First-principles data

compound	case	functional	remark	rate coefficient for ionization by electron impact (Maxwell–Boltzmann distribution, k_BT_e = 2 eV) [m³/s]	rate coefficient for ionization by electron impact (Maxwell–Boltzmann distribution, k_BT_e = 3 eV) [m³/s]	rate coefficient for ionization by electron impact (Maxwell–Boltzmann distribution, k_BT_e = 5 eV) [m³/s]	rate coefficient for ionization by electron impact (Maxwell–Boltzmann distribution, k_BT_e = 10 eV) [m³/s]
gaseous ScEt2(OH)	name: diethyl(hydroxo)scandium	binary-encounter-Bethe (BEB) theory on Hartree-Fock orbitals with an ωB97M-V threshold	not checked against measurements	6.8e-16	4.4e-15	2.5e-14	1.2e-13
gaseous NiH(dmamp)	name: (1-dimethylamino-2-methyl-2-propoxo)hydridonickel	binary-encounter-Bethe (BEB) theory on Hartree-Fock orbitals with an ωB97M-V threshold	not checked against measurements; its ionization threshold is unsure	4e-16	3.3e-15	2.2e-14	1.3e-13
gaseous MoCpF2	name: (cyclopentadienyl)difluoromolybdenum	binary-encounter-Bethe (BEB) theory on G0W0 levels//ωB97X-D3(BJ)	not checked against measurements; a ground state's spin is unsure	5.5e-16	3.9e-15	2.4e-14	1.2e-13
gaseous V(OH)4	name: tetrahydroxovanadium	binary-encounter-Bethe (BEB) theory on G0W0 levels//ωB97X-D3(BJ)	not checked against measurements	1.7e-16	1.7e-15	1.2e-14	7.1e-14
gaseous B(OiPr)	name: isopropoxoboron	binary-encounter-Bethe (BEB) theory on G0W0 levels//ωB97X-D3(BJ)	not checked against measurements	2.9e-16	2.2e-15	1.4e-14	7.6e-14
gaseous MoCl3(NH2)	name: amidotrichloromolybdenum	binary-encounter-Bethe (BEB) theory on G0W0 levels//ωB97X-D3(BJ)	not checked against measurements	4.9e-16	4.1e-15	2.6e-14	1.3e-13
gaseous B(vinyl)Cl2	name: dichloro(vinyl)borane	binary-encounter-Bethe (BEB) theory on G0W0 levels//ωB97X-D3(BJ)	not checked against measurements	2.3e-16	2.2e-15	1.7e-14	9.2e-14
gaseous Rh(PF3)2	name: bis(trifluorophosphine)rhodium	binary-encounter-Bethe (BEB) theory on G0W0 levels//ωB97X-D3(BJ)	not checked against measurements	6.4e-16	4.1e-15	2.3e-14	1.1e-13
gaseous InH2Me	name: dihydrido(methyl)indium	binary-encounter-Bethe (BEB) theory on G0W0 levels//ωB97X-D3(BJ)	not checked against measurements	2.7e-16	2.1e-15	1.3e-14	6.4e-14
gaseous W(PH3)	name: (phosphine)tungsten	binary-encounter-Bethe (BEB) theory on G0W0 levels//ωB97X-D3(BJ)	not checked against measurements; a ground state's spin is unsure	4.2e-15	1.6e-14	5.4e-14	1.7e-13
gaseous SbF4	name: antimony tetrafluoride	binary-encounter-Bethe (BEB) theory on G0W0 levels//ωB97X-D3(BJ)	not checked against measurements	2.9e-17	4.3e-16	4.6e-15	3.5e-14
gaseous SiCl2(NMe2)2	name: dichlorobis(dimethylamino)silane	binary-encounter-Bethe (BEB) theory on G0W0 levels//ωB97X-D3(BJ)	not checked against measurements	6.1e-16	5e-15	3.4e-14	1.8e-13
gaseous AsCl2(OiPr)	name: dichloro(isopropoxy)arsine	binary-encounter-Bethe (BEB) theory on G0W0 levels//ωB97X-D3(BJ)	not checked against measurements	3.5e-16	3.4e-15	2.5e-14	1.4e-13
gaseous CoCp(CO)(NMe3)	name: carbonyl(cyclopentadienyl)(trimethylamine)cobalt	binary-encounter-Bethe (BEB) theory on Hartree-Fock orbitals with an ωB97M-V threshold	not checked against measurements; a ground state's spin is unsure	1.5e-15	7.5e-15	3.6e-14	1.7e-13
gaseous C6F12O	name: perfluoro(2-methyl-3-pentanone)	binary-encounter-Bethe (BEB) theory on G0W0 levels//ωB97X-D3(BJ)	not checked against measurements	4.9e-17	8.1e-16	9.8e-15	8.5e-14
gaseous SnFBr2	name: dibromofluorotin	binary-encounter-Bethe (BEB) theory on G0W0 levels//ωB97X-D3(BJ)	not checked against measurements	3.5e-16	3e-15	2e-14	9.8e-14
gaseous Mg(NH2)	name: amidomagnesium	binary-encounter-Bethe (BEB) theory on G0W0 levels//ωB97X-D3(BJ)	not checked against measurements	9.9e-16	4.8e-15	2e-14	7e-14
gaseous Sb(OMe)3	name: trimethoxoantimony	binary-encounter-Bethe (BEB) theory on G0W0 levels//ωB97X-D3(BJ)	not checked against measurements	3.7e-16	3.2e-15	2.2e-14	1.2e-13
gaseous WCp(NO)	name: (cyclopentadienyl)(nitrosyl)tungsten	binary-encounter-Bethe (BEB) theory on G0W0 levels//ωB97X-D3(BJ)	not checked against measurements; a ground state's spin is unsure; spin-contaminated	1.9e-15	9.7e-15	4.4e-14	1.8e-13
gaseous Mo(CO)3(PH3)	name: tricarbonyl(phosphine)molybdenum	binary-encounter-Bethe (BEB) theory on G0W0 levels//ωB97X-D3(BJ)	not checked against measurements	1.4e-15	7.6e-15	3.7e-14	1.6e-13
gaseous SnF4(PH3)	name: tetrafluoro(phosphine)tin	binary-encounter-Bethe (BEB) theory on G0W0 levels//ωB97X-D3(BJ)	not checked against measurements	5.9e-17	8.4e-16	8.4e-15	6e-14
gaseous MoBr	name: molybdenum monobromide	binary-encounter-Bethe (BEB) theory on G0W0 levels//ωB97X-D3(BJ)	not checked against measurements	1e-15	6e-15	2.9e-14	1.1e-13